First-principles data

Calculations on Al5 As3 Se3 [Pmm2] (at p = 1 GPa) with DFT-PBEsol yield a me* of 0.30 m0.